Computed values

r²SCAN+rVV10 predicts that the band of the Ge-H stretch of GeH bonded to three Si (one mode per cell) at the reacting site before the step H* + H* → H2(g) (at two bonded surface atoms (Si-H and Ge-H)) on H-covered Si(110) (1.3 nm² cell) (remark: not checked against measurements; this method's intensities are noisy on Si and Ge, and weak ones by twofold or more) has a per-cell infrared absorption intensity for light polarized normal to the surface of 14 km/mol. r²SCAN+rVV10 predicts that the band of the twist of CH2 bonded to two C (one mode per cell) at the reacting site after the step O-H* + Si(nPr)Cl3 → O-Si(nPr)Cl2* + HCl on α-cristobalite SiO2(101) with 4.9 single silanols per nm² (1.6 nm² cell) (remark: not checked against measurements; the product may have lower forms) has a per-cell infrared absorption intensity for light polarized normal to the surface of 0.0 km/mol. rev-vdW-DF2 predicts that the band of the Si-C stretch of CH3 bonded to Si (mixed with the skeletal bend at Si bonded to C and three N; rock of CH3 bonded to Si; the lower in wavenumber of 2 such; one mode per cell) at the reacting site after the step N-H* + SiMe2(NMe2)2 → N-SiMe(NMe2)2* + CH4 on β-phase Si3N4 (0001) surface with areal densities of 6.0 NH2/nm² and 6.0 NH/nm² (1.5 nm² cell) (remark: not checked against measurements; the product may have lower forms) has a per-cell infrared absorption intensity for light polarized normal to the surface of 3.2 km/mol.